{"formula": "Re7B3", "sg": "P6_3mc", "xc": "DFT (r2SCAN)", "compression modulus [GPa]": 389, "observed": "bulk modulus = 390 GPa (high-pressure X-ray diffraction)"}
{"formula": "Hg3ZnSe4", "sg": "I-42m", "xc": "r2SCAN+rVV10", "compression modulus [GPa]": 55}
{"formula": "DyMg3", "sg": "Fm-3m", "xc": "DFT (r2SCAN)", "crystal density [g/cm³]": 4.04, "formation energy ΔEcp relative to the most competing phases [meV atom⁻¹]": -19, "DOS at EF [per eV per atom]": 0.46}
{"formula": "Cs2PdC2", "sg": "P-3m1", "xc": "hybrid DFT (HSE06)", "calculated band gap [eV]": 2.59}
{"formula": "SrCu2O4", "sg": "I4_1/a", "xc": "DFT (PBEsol)", "crystal density [g/cm³]": 5.57, "formation energy ΔEcp relative to the most competing phases [meV atom⁻¹]": -91}
{"formula": "VFe3Si2(0001) slab", "sg": "P-3m1", "xc": "DFT (r2SCAN)", "E_surf [J m-2]": 1.82}
{"formula": "CuNi3O6", "sg": "Cmmm", "xc": "DFT (r2SCAN)", "mean atomic volume [Å³ per atom]": 9.1}
{"formula": "ScPtAl5(112) slab", "sg": "P4/mmm", "xc": "DFT (r2SCAN)", "E_surf [J m-2]": 1.25}
{"formula": "Zn2TeS", "sg": "I-42d", "case": "neutral sulfur vacancy (VS)", "xc": "r2SCAN+rVV10", "M_tot(with vacancy) − M_tot(pristine) [μ_B]": 0.00}
{"formula": "CdZn2O3", "sg": "Cc", "xc": "DFT (r2SCAN)", "conduction-band density of states effective mass [m_e]": 0.13, "m*_DOS,h [m_e]": 2.93, "minimum interband spacing to the next-higher band over near-edge electron states [eV]": 4.54, "effective electron mass mn* in the direction of lowest mass [m_e]": 0.13, "maximum directional electron effective mass [m_e]": 0.14, "magnitude of the exchange splitting of the conduction band edge [eV]": 0.00}
{"formula": "SrPdSi", "sg": "P6_3/mmc", "xc": "DFT (r2SCAN)", "ΔHf [eV atom⁻¹]": -0.70}
{"formula": "K2Zn3SiP4(001) slab", "sg": "Ibam", "xc": "DFT (r2SCAN)", "ionization energy [eV]": 2.05}